First-principles data

With a learned potential, we obtain for amorphous GaGeAsSe (atomic ratio Ga:Ge:As:Se = 9:11.5:24:55.5) a density of 4.346 g/cm³, a number density of 34.24 atoms/nm³ and a mean coordination of 2.726. With r²SCAN with HSE06's shift, we obtain for amorphous Zr<sub>16.9</sub>Si<sub>13.6</sub>Sc<sub>3.4</sub>O<sub>66.1</sub> (remark: a learned potential made the glass) a calculated Tauc gap of 5.43 eV and a refractive index at 633 nm of 1.916. With r²SCAN, we obtain for amorphous Hf–La–O–N (29.2 at.% Hf, 6.4 at.% La, 57.3 at.% O and 7.1 at.% N) (remark: a learned potential made the glass) a static dielectric constant of 22.6. Calculations on amorphous Si<sub>16.2</sub>Al<sub>13.1</sub>Mg<sub>9.3</sub>O<sub>61.4</sub> with r²SCAN with HSE06's shift (remark: a learned potential made the glass) yield a calculated Tauc gap of 5.96 eV and a refractive index at 633 nm of 1.585. Calculations on amorphous Sb9Si6S85 with a learned potential yield a density of 2.358 g/cm³ and a number density of 35.59 atoms/nm³. Calculations on amorphous Al<sub>22.2</sub>Zr<sub>8.8</sub>B<sub>7.3</sub>O<sub>61.8</sub> with r²SCAN with HSE06's shift (remark: a learned potential made the glass) yield a calculated Tauc gap of 5.61 eV and a refractive index at 633 nm of 1.813. With r²SCAN+rVV10, we obtain for amorphous Si–Sr–O–N (28.9 at.% Si, 9.6 at.% Sr, 49.8 at.% O and 11.7 at.% N) (remark: a learned potential made the glass) a density of 3.101 g/cm³, a Young's modulus of 84.3 GPa, a mean coordination of the cations of 4.62, a mean bond length of 1.993 Å and a formation energy of -2.69 eV/atom. Calculations on amorphous Sn<sub>27.3</sub>Mg<sub>6.8</sub>Ga<sub>1.8</sub>O<sub>64.1</sub> with r²SCAN with HSE06's shift (remark: a learned potential made the glass) yield a calculated Tauc gap of 2.36 eV and a refractive index at 633 nm of 2.033. With r²SCAN+rVV10, we obtain for amorphous Nb<sub>21.7</sub>Ta<sub>6.9</sub>O<sub>71.4</sub> (remark: a learned potential made the glass) a mean coordination of the cations of 5.54, a mean bond length of 1.950 Å and a formation energy of -2.88 eV/atom. Calculations on amorphous Al–B–O–N (33.3 at.% Al, 11.1 at.% B, 34 at.% O and 21.7 at.% N) with r²SCAN (remark: a learned potential made the glass) yield a static dielectric constant of 7.65. Calculations on amorphous Si<sub>11.7</sub>Ti<sub>2.3</sub>Te<sub>19.3</sub>O<sub>66.7</sub> with r²SCAN with HSE06's shift (remark: a learned potential made the glass) yield a calculated Tauc gap of 3.68 eV and a refractive index at 633 nm of 1.945. Calculations on amorphous GeAsTeS (atomic ratio Ge:As:Te:S = 37:22:16:25) with r²SCAN with HSE06's shift (remark: a learned potential made the glass) yield a refractive index at 1550 nm of 3.829.